Simulation summary

HSE06@PBE gives an atomically thin sheet of Bi6Sb2Se11S a calculated band gap of 1.23 eV.

GGA-PBEsol gives the monoclinic In3GaP4(010) surface in Cm (10.2 Å thick) an electron affinity of 4.24 eV.

GGA-PBE predicts that a Ru-for-Mn substitution (Ru_Mn) in orthorhombic MnAl6 in Cmcm (1-in-4 replacement) has a density of states within about 0.4 eV of the Fermi level of 0.300 states/eV per atom.

PBEsol+U gives the (110) surface of rutile (TiO2) (6.5 Å thick) a calculated smallest direct gap of 2.665 eV. Measurements on bulk TiO2 (rutile, P42/mnm) find a smallest direct gap of 3.2 eV.

LDA predicts that the (110) surface of Co2GaAl in P4/mmm (8.1 Å film) (remark: doubtful: it includes the strain energy of another functional's geometry) has a surface energy of 2.36 J/m².

LDA gives neutral Te on the Bi site (Te_Bi) in trigonal AlSb2BiTe5 in P3m1 (pure-element reservoirs, 36-atom supercell) (remark: doubtful: it includes the strain energy of another functional's geometry) a formation energy of 0.50 eV.

GGA-PBE gives trigonal MgCd2O3 in P-3m1 a lattice constant a of 3.242 Å and a lattice constant c of 8.112 Å.

GGA-PBE predicts that a neutral S vacancy in Ga2S2Te in I41md (30-atom cell, from the pure elements) has a formation energy of 2.10 eV.

RPBE gives a thin film exposing the (0001) face of FeCo2 (~12 Å thick ({111} of the parent cubic lattice), outermost Co replaced by Pt) a work function of 4.93 eV.

GGA-PBE gives Re substituting for Mo in WMoSe4 in P-6m2 (1 in 4) (remark: doubtful) a net spin moment of the cell of 0.246 μB and a largest spin moment on one atom of 0.091 μB.

PET-MAD-S 1.6+D3(BJ) (machine-learned potential) gives a neutral Se-on-Si antisite in SiSe2 in Ibam (36-atom cell, Si-rich) a formation energy of 3.73 eV.

LDA predicts that wurtzite BP has a lattice constant a of 3.158 Å and a lattice constant c of 5.241 Å.

GGA-PBEsol predicts that Ge3C2S2 in P3 has a lattice constant a of 9.577 Å and a lattice constant c of 3.313 Å.

GGA-PBEsol gives the trigonal SiC2(11-20) surface in P-3m1 (7.3 Å thick) a mean distance to the nearest neighbour of 1.595 Å, a distance between the film's outermost nuclei of 5.952 Å and a shortest distance between two atoms of 1.393 Å.

LDA gives a neutral Al-on-Sc antisite in ScAl2N3 in P-3m1 (36-atom cell) (remark: doubtful) a calculated widest gap near the Fermi level of 2.118 eV.

GGA-PBEsol gives trigonal B6AsP2Sb3 in P31m (remark: doubtful: the gap is so narrow that the bands may be inverted) a mean electron effective mass of 0.35 electron masses.

GGA-PBE gives SnPb3 in Cm a volume of 42.2 Å³ per atom.

HSEsol predicts that the orthorhombic Al5P3As2(100) surface in Imm2 (7.9 Å thick) has an electron affinity of 4.17 eV.

GGA-PBEsol predicts that the chalcopyrite ZnSnAs2(110) surface in I-42d (6.2 Å thick) has a surface energy of 0.67 J/m².

LDA predicts that the (110) surface of TiVC2 in P4/mmm (10.5 Å film) (remark: doubtful: it includes the strain energy of another functional's geometry) has a surface energy of 1.87 J/m².

PBE+D3 gives a neutral S vacancy (next to 3 Cu) in a sheet of CuAl2S4 (28-atom cell, from the pure elements) (remark: doubtful: it includes the strain energy of another functional's geometry) a formation energy of 0.49 eV.

PBEsol+D3(BJ) gives the monoclinic GaAl4As5(010) surface in Cm (8.0 Å thick) an ionization potential of 5.32 eV.

PET-OMat-S (machine-learned potential) gives monoclinic W3Al2MoN6 in Cm a volume of 9.9 Å³ per atom.

LDA predicts that quartz-type GaAsO4 (remark: doubtful) has a hole mass (harmonic mean over directions) of 3.402 m_e.

GGA-PBE gives a W-for-Ta substitution (W_Ta) (site 3 of 3) in trigonal Ta5VC6 in P-3m1 (20% W substitution) a density of states within about 0.4 eV of the Fermi level of 0.401 states/eV per atom.

PBE+D3(BJ) gives an atomically thin sheet of orthorhombic Fe4SeTe3 in Amm2 (2L) a density of states within about 0.2 eV of the Fermi level of 0.621 states/eV per atom, a spin polarisation near the Fermi level of 18.92 % and a largest spin moment on one atom of 1.994 μB.

GGA-PBE predicts that an Al-for-Ge substitution (Al_Ge) in tetragonal W3Ge2Si4 in I4/mmm (25% Al substitution) has a lattice constant a of 3.259 Å, a lattice constant c of 24.13 Å, a mean distance from the doped site to its 10 nearest neighbours of 2.685 Å and a change in volume per atom of -0.156 %.

MACE-MPA-0 (machine-learned potential) gives the rhombohedral CoPd(10-10) surface in R-3m (3.9 Å thick) a surface energy of 1.71 J/m².

HSE gives a (11-20) film of AlBAs2 (about 9 Å thick ({110} on the underlying cubic axes), with Sb for the outermost As) a calculated smallest direct gap of 1.424 eV.

GGA-PBEsol predicts that the (11-20) surface of SnCSi6 in R3m (7.5 Å film) has a work function of 4.55 eV.

LDA gives the (100) surface of LiCuBr2 in Pmn21 (4.0 Å film) an ionization potential of 4.91 eV.

GGA-PBE predicts that a sheet of Ta4SeS has a lattice constant a of 3.362 Å and a height between the outermost atoms of 7.108 Å.